Simulation summary

| crystal | system | theory | remark | ⟨Z*aa⟩ of V [e] | average Z*bb(V) [e] | site-averaged BEC of V along c [e] | ⟨Z*aa⟩ of Ti [e] | average Z*bb(Ti) [e] | site-averaged BEC of Ti along c [e] |
|---|---|---|---|---|---|---|---|---|---|
| rutile-type TiO2 with 2 V on the Ti sublattice and 2 N on the O sublattice per 8-formula-unit cell | lowest arrangement found, stress-free, space group P1, the ideal rutile cell's axes a ≤ b | PBEsol on r²SCAN+rVV10 geometries | not checked against measurements | 5.57 | 5.46 | 6.24 | 6.09 | 6.01 | 7.14 |